DFT results

## Zn$_{3}$(PO$_{4}$)$_{2}$·8H$_{2}$O (#12)
r²SCAN+rVV10 results
electron mass within layers: 0.44 m_e
electron density of states mass: 0.44 m_e
effective density of conduction states at 300 K: 7.4e+18 per cm³
distance to the next conduction band: 2.67 eV
hole mass: 9.1 m_e
hole mass within layers: 7.0 m_e

## CdVCl4 (C2/m)
r²SCAN+U+rVV10 results
electron mass within layers: 0.43 m_e
electron density of states mass: 0.48 m_e
effective density of conduction states at 300 K: 8.4e+18 per cm³
distance to the next conduction band of its spin: 0.61 eV
hole mass: 20 m_e
hole mass within layers: 16 m_e

## BiN2F3 (P21/m)
r²SCAN+rVV10 results
electron mass within layers: 1.9 m_e
electron density of states mass: 3.2 m_e
effective density of conduction states at 300 K: 1.4e+20 per cm³
distance to the next conduction band: 0.26 eV
hole mass: 3.3 m_e
hole mass within layers: 2.2 m_e

## SnPdSe$_{4}$ (#12)
r²SCAN+rVV10 results
electron mass within layers: 0.55 m_e
electron density of states mass: 1.8 m_e
effective density of conduction states at 300 K: 6e+19 per cm³
distance to the next conduction band: 0.58 eV
hole mass: 0.33 m_e
hole mass within layers: 0.60 m_e

## Sr2PuBr6 (C2/m)
r²SCAN+rVV10 results
electron mass within layers: 0.37 m_e
electron density of states mass: 0.75 m_e
effective density of conduction states at 300 K: 1.6e+19 per cm³
distance to the next conduction band of its spin: 0.46 eV
distance to the conduction bottom of the other spin: 0.45 eV
hole mass: 5.1 m_e

## C10H8Br2CdN2 (Pban)
r²SCAN+rVV10 results
electron mass within layers: 3.9 m_e
electron density of states mass: 5.7 m_e
effective density of conduction states at 300 K: 3.4e+20 per cm³
distance to the next conduction band: 0.00 eV
hole mass: 1.3 m_e
hole mass within layers: 0.84 m_e

## ScSeAt (#59)
r²SCAN+rVV10 results
electron mass within layers: 1.4 m_e
electron density of states mass: 3.6 m_e
effective density of conduction states at 300 K: 1.7e+20 per cm³
distance to the next conduction band: 0.00 eV
hole mass: 0.37 m_e
hole mass within layers: 0.28 m_e

## C$_{8}$H$_{20}$I$_{4}$N$_{2}$O$_{2}$Pb (#15)
r²SCAN+rVV10 results
electron mass within layers: 0.28 m_e
electron density of states mass: 1.4 m_e
effective density of conduction states at 300 K: 4.2e+19 per cm³
distance to the next conduction band: 0.00 eV
hole mass: 0.40 m_e
hole mass within layers: 0.26 m_e

## β-PtI$_{2}$
r²SCAN+rVV10 results
electron mass within layers: 0.67 m_e
electron density of states mass: 3.0 m_e
effective density of conduction states at 300 K: 1.3e+20 per cm³
distance to the next conduction band: 0.00 eV
hole mass: 2.1 m_e
hole mass within layers: 2.2 m_e

## CoO$_{2}$ (#12)
r²SCAN+U+rVV10 results
electron mass within layers: 2.8 m_e
electron density of states mass: 8.4 m_e
effective density of conduction states at 300 K: 6.1e+20 per cm³
distance to the next conduction band of its spin: 0.86 eV
hole mass: 2.0 m_e
hole mass within layers: 2.3 m_e

## CrInS$_{3}$ (#11)
r²SCAN+rVV10 results
electron mass within layers: 0.99 m_e
electron density of states mass: 2.6 m_e
effective density of conduction states at 300 K: 1e+20 per cm³
distance to the next conduction band of its spin: 0.25 eV
hole mass: 0.95 m_e
hole mass within layers: 2.3 m_e

## MnCd$_{5}$Br$_{12}$ (#12)
r²SCAN+U+rVV10 results
electron mass within layers: 0.30 m_e
electron density of states mass: 0.31 m_e
effective density of conduction states at 300 K: 4.2e+18 per cm³
distance to the next conduction band of its spin: 0.54 eV
hole mass: 12 m_e
hole mass within layers: 9.5 m_e

## Cu$_{3}$Te$_{2}$O$_{6}$I$_{2}$ (#12)
r²SCAN+rVV10 results
electron mass within layers: 1.2 m_e
electron density of states mass: 1.5 m_e
effective density of conduction states at 300 K: 4.8e+19 per cm³
distance to the next conduction band of its spin: 0.08 eV
hole mass: 2.7 m_e
hole mass within layers: 2.0 m_e

## ScOI (#12)
r²SCAN+rVV10 results
electron mass within layers: 1.3 m_e
electron density of states mass: 3.6 m_e
effective density of conduction states at 300 K: 1.7e+20 per cm³
distance to the next conduction band: 0.01 eV
hole mass: 0.78 m_e
hole mass within layers: 0.52 m_e

## β-Hg2MoO4 (P21/c)
r²SCAN+rVV10 results
electron mass within layers: 1.0 m_e
electron density of states mass: 4.8 m_e
effective density of conduction states at 300 K: 2.6e+20 per cm³
distance to the next conduction band: 0.00 eV
hole mass: 0.96 m_e
hole mass within layers: 0.91 m_e

## V$_{2}$CuF$_{12}$ (#2)
r²SCAN+rVV10 results
electron mass within layers: 12 m_e
electron density of states mass: 11 m_e
effective density of conduction states at 300 K: 9.7e+20 per cm³
distance to the next conduction band of its spin: 0.08 eV
distance to the conduction bottom of the other spin: 0.15 eV
hole mass: 36 m_e

## TbLaNBr$_{3}$ (#12)
r²SCAN+rVV10 results
electron mass within layers: 1.7 m_e
electron density of states mass: 1.6 m_e
effective density of conduction states at 300 K: 5.1e+19 per cm³
distance to the next conduction band: 1.24 eV
hole mass: 2.4 m_e
hole mass within layers: 1.6 m_e

## MoCr$_{2}$O$_{8}$ (#8)
r²SCAN+U+rVV10 results
electron mass within layers: 3.5 m_e
electron density of states mass: 6.1 m_e
effective density of conduction states at 300 K: 3.8e+20 per cm³
distance to the next conduction band of its spin: 0.01 eV
hole mass: 21 m_e
hole mass within layers: 16 m_e

## GeHSe (#71)
r²SCAN+rVV10 results
electron mass within layers: 0.14 m_e
electron density of states mass: 0.85 m_e
effective density of conduction states at 300 K: 2e+19 per cm³
distance to the next conduction band: 0.05 eV
hole mass: 0.13 m_e
hole mass within layers: 0.084 m_e

## hoernesite (Mg$_{3}$(AsO$_{4}$)$_{2}$·8H$_{2}$O)
r²SCAN+rVV10 results
electron mass within layers: 0.48 m_e
electron density of states mass: 0.49 m_e
effective density of conduction states at 300 K: 8.5e+18 per cm³
distance to the next conduction band: 1.71 eV
hole mass: 22 m_e
hole mass within layers: 18 m_e

## NbNaCl$_{6}$ (#14)
r²SCAN+rVV10 results
electron mass within layers: 6.0 m_e
electron density of states mass: 8.9 m_e
effective density of conduction states at 300 K: 6.7e+20 per cm³
distance to the next conduction band: 0.00 eV
hole mass: 5.1 m_e
hole mass within layers: 5.5 m_e

## CrPSeS$_{3}$ (#12)
r²SCAN+rVV10 results
electron mass within layers: 0.59 m_e
electron density of states mass: 1.3 m_e
effective density of conduction states at 300 K: 3.7e+19 per cm³
distance to the next conduction band of its spin: 0.28 eV
hole mass: 3.5 m_e
hole mass within layers: 2.7 m_e

## CrCl$_{3}$ (#12)
r²SCAN+U+rVV10 results
electron mass within layers: 6.6 m_e
electron density of states mass: 4.6 m_e
effective density of conduction states at 300 K: 2.5e+20 per cm³
distance to the next conduction band of its spin: 0.01 eV
distance to the conduction bottom of the other spin: 0.88 eV
hole mass: 3.8 m_e

## C$_{24}$H$_{16}$Cd$_{2}$N$_{18}$ (#2)
r²SCAN+rVV10 results
electron mass within layers: 3.9 m_e
electron density of states mass: 6.5 m_e
effective density of conduction states at 300 K: 4.1e+20 per cm³
distance to the next conduction band: 0.07 eV
hole mass: 29 m_e
hole mass within layers: 32 m_e

## BAsO3 (P21/c)
r²SCAN+rVV10 results
electron mass within layers: 1.3 m_e
electron density of states mass: 1.2 m_e
effective density of conduction states at 300 K: 3.3e+19 per cm³
distance to the next conduction band: 0.82 eV
hole mass: 3.7 m_e
hole mass within layers: 2.9 m_e

## Sn$_{2}$SeS (#26)
r²SCAN+rVV10 results
electron mass within layers: 0.20 m_e
electron density of states mass: 0.48 m_e
effective density of conduction states at 300 K: 8.4e+18 per cm³
distance to the next conduction band: 0.59 eV
hole mass: 0.43 m_e
hole mass within layers: 0.33 m_e

## Bi$_{2}$OS$_{2}$ (#72)
r²SCAN+rVV10 results
electron mass within layers: 0.30 m_e
electron density of states mass: 0.67 m_e
effective density of conduction states at 300 K: 1.4e+19 per cm³
distance to the next conduction band: 0.46 eV
hole mass: 0.56 m_e
hole mass within layers: 0.95 m_e

## Hf$_{3}$TeBr$_{7}$ (#8)
r²SCAN+rVV10 results
electron mass within layers: 1.9 m_e
electron density of states mass: 4.2 m_e
effective density of conduction states at 300 K: 2.1e+20 per cm³
distance to the next conduction band of its spin: 0.16 eV
hole mass: 11 m_e
hole mass within layers: 7.6 m_e

## YTeAt (Pmmn)
r²SCAN+rVV10 results
electron mass within layers: 0.61 m_e
electron density of states mass: 1.4 m_e
effective density of conduction states at 300 K: 4e+19 per cm³
distance to the next conduction band: 0.00 eV
hole mass: 0.52 m_e
hole mass within layers: 0.36 m_e

## Cu$_{3}$Se$_{2}$O$_{6}$F$_{2}$ (#12)
r²SCAN+rVV10 results
electron mass within layers: 9.3 m_e
electron density of states mass: 16 m_e
effective density of conduction states at 300 K: 1.6e+21 per cm³
distance to the next conduction band of its spin: 0.00 eV
hole mass: 12 m_e
hole mass within layers: 11 m_e

## Cu2PuCl8 (P-1)
r²SCAN+rVV10 results
electron mass within layers: 9.6 m_e
electron density of states mass: 6.4 m_e
effective density of conduction states at 300 K: 4.1e+20 per cm³
distance to the next conduction band of its spin: 0.18 eV
distance to the conduction bottom of the other spin: 1.10 eV
hole mass: 4.9 m_e

## AgMgCl4 (P21/c)
r²SCAN+rVV10 results
electron mass within layers: 9.6 m_e
electron density of states mass: 10 m_e
effective density of conduction states at 300 K: 8.2e+20 per cm³
distance to the next conduction band of its spin: 0.00 eV
hole mass: 4.1 m_e
hole mass within layers: 3.0 m_e